Simulation summary

crystal & space group & case & functional & remark & result \\
\hline
Li2AuSi & F-43m & - & r²SCAN & - & density ρ 7.197 g cm⁻³; average nearest-neighbor distance 2.616 Å; a 6.042 Å; mean bond length between the Si site and its 8 nearest neighbours 2.616 Å \\
Mg2NiPd & Fm-3m & - & PET-OMat-S (machine-learned potential) & without LO-TO splitting & highest Γ-point phonon frequency 297 cm-1 \\
YCo2P2 & I4/mmm & -2.4% biaxial strain in the (100) plane & vdW-DF-cx & - & net magnetic moment μ 0.25 μB per atom \\
Cs2RbKCl2F2 & P2/m & - & r²SCAN & - & average distance between F and its 6 nearest neighbours 3.195 Å; average distance between Cl and its 6 nearest neighbours 3.200 Å \\